We ran HSE12s on Ca6 Ge1 O2 Sn1 (#51) (periodic 2/2 multilayer) (remark: doubtful) and found that its theoretical energy gap is 0.43 eV.

We ran PBEsol+DMFT on rhombohedral Ni3C and found that its largest persistent d-electron local moment in the paramagnet is 0.061 Bohr magnetons, its largest instantaneous d-shell magnetic moment is 1.051 Bohr magnetons and its ratio of the quasiparticle effective mass to the band mass is 1.356.